First-principles data

MgHg4SeTe4 in Imm2 / DFT-HSE06 / computed band gap 0.4 eV
BaSrAg2S2Se in Cm / DD-RSH-CAM+SOC / computed band gap 2.3 eV
Cd2Zn2SSe3 in R3m / GW (G0W0 from HSE06) / computed band gap 1.9 eV
AlCl3 in R-3, at 4.5 GPa / HSE06+D3 / computed band gap 6.7 eV